DFT results

compound & symmetry & theory & heat of formation [eV per atom] \\
\hline
Fe₂Si₄O₁₁ & P1̄ & r2SCAN+U+rVV10 & -2.60 \\
MgMo₂CN₂ & R3̄m & DFT (r2SCAN) & -0.71 \\